## hydroxylated (101) face of α-cristobalite SiO2 with 4.9 OH nm⁻² present as single silanols, band of the symmetric N-C stretch of CH3 bonded to N (one mode per cell) at the reacting site after the step O-Hf(C5H5)(NMe2)2* → O-HfH(C5H5)(NMe2)* + MeN=CH2 (earlier: HfCp(NMe2)3 binds at O-H and loses NMe2 as HNMe2), 1.6 nm² surface cell
rev-vdW-DF2 results
remark: the product may have lower forms
mean bond length ⟨r⟩ of the stretching bonds: 1.460 Å